First-principles data

We ran DFT (PBEsol) on rhombohedral BiFeO3 [R3c] (-3% uniaxial strain along [1-100], other dimensions held) and found that its average distance from each atom to its closest neighbor is 1.997 Å, its shortest bond length from Bi to its first coordination sphere is 2.306 Å and its maximum distance from Bi to its first-shell neighbors is 2.422 Å.
We ran DFT (PBEsol) on Cd6ZnSTe6 [Cm] (+1% biaxial strain in the (100) plane, other dimensions held) and found that its average distance from each atom to its closest neighbor is 2.697 Å, its shortest bond length from Cd to its first coordination sphere is 2.548 Å and its maximum distance from Cd to its first-shell neighbors is 2.838 Å.
We ran DFT (PBE) on molybdenum monoboride [Cmcm, No. 63] (on the lattice of NiB) and found that its average distance from each atom to its closest neighbor is 1.934 Å and its mean Mo-site bond distance (CN = 7) is 2.163 Å.
When an ultrathin sheet of Al2SeS (+2% biaxial strain in its plane) is calculated with DFT (PBEsol), the average distance from each atom to its closest neighbor is 2.400 Å, the vertical distance between the top and bottom atoms is 4.757 Å, the shortest bond length from Se to its first coordination sphere is 2.443 Å and the maximum distance from Se to its first-shell neighbors is 2.443 Å.